Relaxed structures from a DFT study of Ga on Al's site in Al4Sb3As (P-43m)

They can include metastable forms and reference structures, such as a clean host or a free molecule. Learned potentials proposed many of the starting structures, and made any amorphous part.

A periodic cell (Al23As6GaSb18), relaxed in r2SCAN+rVV10:
48
Lattice="-6.0351 -6.0351 6.0351 -6.0351 6.0351 6.0351 -6.0351 0 -12.0703" pbc="T T T"
Al -7.473 -1.44 -10.628
Al -7.479 1.442 -7.482
As -12.057 -6.022 -6.024
Sb -9.053 -3.022 -6.039
As -6.034 -0.001 -6.034
Sb -9.051 3.018 -6.039
Ga -10.604 -4.566 -4.57
Al -7.481 -1.452 -4.591
Al -10.622 1.449 -4.589
Al -4.588 1.448 -4.587
Sb -12.074 -3.02 -3.021
Sb -6.034 -3.018 -3.016
Sb -9.05 -0.003 -3.02
Sb -3.014 0 -3.016
Sb -12.073 3.018 -3.019
Sb -6.038 3.019 -3.019
Al -10.622 -1.45 -1.449
Al -16.66 -1.441 -1.44
Al -4.585 -1.447 -1.444
Al -13.515 1.443 -1.448
Al -7.479 1.447 -1.446
Al -10.625 4.588 -1.448
Sb -9.052 -3.019 -0.002
As -12.066 0.001 -0.002
As -6.033 0.002 0.001
Sb -9.05 3.02 -0.002
Al -13.515 -1.446 1.439
Al -7.48 -1.448 1.444
Al -10.621 1.45 1.445
Al -7.479 4.589 1.445
Al -4.587 1.449 1.451
Sb -6.036 -3.019 3.016
Sb -15.089 -0.004 3.011
Sb -9.051 -0.001 3.015
Sb -3.016 -0.006 3.018
Sb -6.035 3.021 3.02
Al -7.475 -4.589 4.594
Al -10.623 -1.448 4.588
Al -4.59 -1.449 4.59
Al -13.516 1.445 4.587
Al -7.481 1.449 4.588
Sb -9.053 -3.02 6.033
As -12.068 0.002 6.034
As -6.033 0.003 6.034
Sb -9.048 3.021 6.036
Al -7.48 -1.449 7.474
Al -10.619 1.449 7.481
Sb -9.05 -0.006 9.05

A periodic cell (Al47As12GaSb36), relaxed in r2SCAN+rVV10:
96
Lattice="6.0351 12.0703 6.0351 6.0351 6.0351 -12.0703 -6.0351 12.0703 -6.0351" pbc="T T T"
Sb -0.001 15.089 -15.088
Al 1.444 16.659 -13.519
Sb 3.018 9.053 -12.071
As 0 12.07 -12.069
Sb 3.015 15.089 -12.07
As -0.001 18.104 -12.068
Sb 3.016 21.123 -12.072
Al 4.588 10.622 -10.626
Al 1.448 13.518 -10.621
Al -1.449 16.656 -10.622
Al 4.587 16.657 -10.624
Al 1.448 19.553 -10.623
Al 4.586 22.692 -10.623
Sb 6.031 9.05 -9.055
Sb -0.001 9.052 -9.054
Sb -3.02 12.07 -9.052
Sb 3.019 12.069 -9.053
Sb 0 15.088 -9.052
Sb 6.035 15.089 -9.053
Sb 3.017 18.104 -9.054
Sb 6.035 21.124 -9.053
Sb 3.018 24.141 -9.053
Al 4.587 7.479 -7.483
Al 1.448 10.621 -7.484
Al 7.482 10.621 -7.486
Al -1.448 13.515 -7.483
Al 4.588 13.518 -7.483
Al 1.447 16.658 -7.482
Al 7.484 16.658 -7.482
Al 4.586 19.553 -7.483
Al 1.447 22.692 -7.484
Al 7.483 22.693 -7.482
Al 4.587 25.589 -7.482
Sb 3.016 3.018 -6.035
As 0.001 6.035 -6.034
Sb -3.019 9.054 -6.036
Sb 3.019 9.053 -6.036
As -6.022 12.082 -6.022
As 0.002 12.069 -6.036
As 6.037 12.07 -6.036
Sb -3.02 15.084 -6.039
Sb 3.017 15.087 -6.036
Sb 9.056 15.091 -6.034
As -0.001 18.105 -6.033
As 6.035 18.105 -6.035
Sb 3.017 21.124 -6.035
Al 1.449 7.483 -4.587
Al -1.448 10.623 -4.591
Al 4.588 10.623 -4.589
Ga -4.568 13.54 -4.568
Al 1.447 13.518 -4.587
Al 7.485 13.52 -4.588
Al -1.451 16.656 -4.589
Al 4.587 16.657 -4.588
Al 10.629 16.663 -4.589
Al 1.447 19.555 -4.585
Al 7.483 19.553 -4.588
Al 4.587 22.693 -4.586
Sb -0.001 3.018 -3.017
Sb -3.017 6.035 -3.018
Sb 3.018 6.034 -3.016
Sb -0.001 9.054 -3.019
Sb 6.034 9.052 -3.018
Sb -3.022 12.069 -3.023
Sb 3.017 12.069 -3.019
Sb -0.002 15.088 -3.019
Sb 6.036 15.089 -3.018
Sb 3.018 18.106 -3.018
Sb 9.054 18.104 -3.02
Sb 0 21.126 -3.015
Al -1.451 13.517 -1.45
Al 1.445 4.586 -1.446
Al -1.449 7.485 -1.448
Al 4.586 7.483 -1.447
Al 1.447 10.623 -1.447
Al 4.587 13.518 -1.449
Al 1.447 16.657 -1.448
Al 7.484 16.659 -1.448
Al -1.448 19.554 -1.447
Al 4.587 19.554 -1.447
Al 1.445 22.699 -1.441
As -0.001 6.036 -0.001
Sb 3.017 9.054 0
As 0 12.07 0.001
As 6.035 12.069 0
Sb 3.017 15.089 0
As 0 18.104 0
Al 1.448 7.483 1.448
Al 4.587 10.622 1.448
Al 1.449 13.518 1.45
Al 7.482 13.518 1.449
Al 4.588 16.658 1.447
Al 1.448 19.554 1.448
Sb 3.018 6.035 3.018
Sb 3.021 12.071 3.02
Al 4.594 13.517 4.594

A periodic cell (Al23As6GaSb18), relaxed in HSE06:
48
Lattice="-6.0351 -6.0351 6.0351 -6.0351 6.0351 6.0351 -6.0351 0 -12.0703" pbc="T T T"
Al -7.476 -1.443 -10.624
Al -7.482 1.445 -7.485
As -12.057 -6.022 -6.024
Sb -9.053 -3.022 -6.039
As -6.034 -0.001 -6.034
Sb -9.051 3.018 -6.039
Ga -10.601 -4.563 -4.567
Al -7.484 -1.455 -4.587
Al -10.618 1.452 -4.585
Al -4.584 1.451 -4.584
Sb -12.074 -3.02 -3.021
Sb -6.034 -3.018 -3.016
Sb -9.05 -0.002 -3.02
Sb -3.014 0.001 -3.016
Sb -12.073 3.018 -3.019
Sb -6.038 3.019 -3.019
Al -10.619 -1.453 -1.453
Al -13.519 1.445 -1.452
Al -10.621 4.585 -1.451
Al -16.657 -1.444 -1.444
Al -4.582 -1.45 -1.448
Al -7.482 1.45 -1.45
Sb -9.052 -3.019 -0.002
As -12.066 0.001 -0.002
As -6.033 0.002 0.001
Sb -9.05 3.02 -0.003
Al -7.483 -1.451 1.447
Al -13.519 -1.449 1.443
Al -10.618 1.453 1.448
Al -7.483 4.586 1.449
Al -4.583 1.452 1.454
Sb -6.036 -3.019 3.016
Sb -15.089 -0.003 3.011
Sb -9.052 -0.001 3.015
Sb -3.016 -0.006 3.018
Sb -6.035 3.021 3.021
Al -7.479 -4.586 4.59
Al -10.619 -1.451 4.584
Al -4.587 -1.453 4.587
Al -13.519 1.448 4.584
Al -7.484 1.451 4.585
Sb -9.053 -3.019 6.033
As -12.068 0.002 6.034
As -6.034 0.003 6.034
Sb -9.048 3.021 6.036
Al -7.483 -1.452 7.478
Al -10.616 1.452 7.484
Sb -9.05 -0.006 9.05

A periodic cell (Al23As6GaSb18), relaxed in DD-RSH-CAM with forces of up to 0.11 eV/Å left:
48
Lattice="-6.0351 -6.0351 6.0351 -6.0351 6.0351 6.0351 -6.0351 0 -12.0703" pbc="T T T"
Al -7.476 -1.443 -10.625
Al -7.481 1.444 -7.484
As -12.057 -6.022 -6.024
Sb -9.053 -3.022 -6.039
As -6.034 -0.001 -6.034
Sb -9.051 3.018 -6.039
Ga -10.601 -4.564 -4.568
Al -7.483 -1.455 -4.588
Al -4.585 1.45 -4.585
Al -10.619 1.451 -4.586
Sb -12.074 -3.02 -3.021
Sb -6.034 -3.018 -3.016
Sb -9.05 -0.003 -3.02
Sb -3.014 0.001 -3.016
Sb -12.073 3.018 -3.019
Sb -6.038 3.019 -3.019
Al -10.62 -1.452 -1.452
Al -13.518 1.445 -1.451
Al -10.622 4.586 -1.451
Al -16.657 -1.443 -1.443
Al -4.583 -1.449 -1.447
Al -7.482 1.449 -1.449
Sb -9.052 -3.019 -0.002
As -12.066 0.001 -0.002
As -6.033 0.002 0.001
Sb -9.05 3.02 -0.003
Al -7.482 -1.45 1.447
Al -13.518 -1.448 1.442
Al -10.619 1.452 1.448
Al -7.482 4.587 1.448
Al -4.584 1.451 1.454
Sb -6.036 -3.019 3.016
Sb -15.089 -0.003 3.011
Sb -9.051 -0.001 3.015
Sb -3.016 -0.006 3.018
Sb -6.035 3.021 3.021
Al -7.478 -4.587 4.591
Al -10.62 -1.45 4.585
Al -4.588 -1.452 4.588
Al -13.518 1.447 4.584
Al -7.484 1.45 4.585
Sb -9.053 -3.02 6.033
As -12.068 0.002 6.034
As -6.034 0.003 6.034
Sb -9.048 3.021 6.036
Al -7.482 -1.452 7.477
Al -10.617 1.451 7.484
Sb -9.05 -0.006 9.05
